Computed values

At the harmonic transition-state theory on r2SCAN+rVV10//rev-vdW-DF2 level, the reaction Ru(C6H6)(tmm)* + O* → Ru(tmm)* + cyclo[CH(O)CHCHCHCHCH]* on Ru(0001) (tmm: trimethylenemethane) (remark: the same calculation in rev-vdW-DF2 missed its lab check on barriers; only an estimate, as no saddle converged) shows a log10 of the forward rate constant in s⁻¹ (200 °C, per site at unit coverages) of -3.2, a log10 of the forward rate constant in s⁻¹ (300 °C, per site at unit coverages) of -0.5, a log10 of the forward rate constant in s⁻¹ (400 °C, per site at unit coverages) of 1.3 and a log10 of the backward rate constant in s⁻¹ (300 °C, per site at unit coverages) of -14.3. At the harmonic transition-state theory on r2SCAN+rVV10//rev-vdW-DF2 level, SiH2(ads) → SiH(ads) + H(ads) on the Mo(321) surface (remark: the same calculation in rev-vdW-DF2 missed its lab check on barriers; the saddle is mainly another motion than the bond's breaking) shows a log10 of the forward rate constant in s⁻¹ (200 °C) of 11.3, a log10 of the forward rate constant in s⁻¹ (300 °C) of 11.6, a log10 of the forward rate constant in s⁻¹ (400 °C) of 11.8 and a log10 of the backward rate constant in s⁻¹ (300 °C, per site at unit coverages) of 6.4.